Computed values

Compound; Space group; Theory; Magnetic moment per atom [μB per atom]
Rb2NpZrO6; Fm-3m, cubic; r²SCAN; 0.00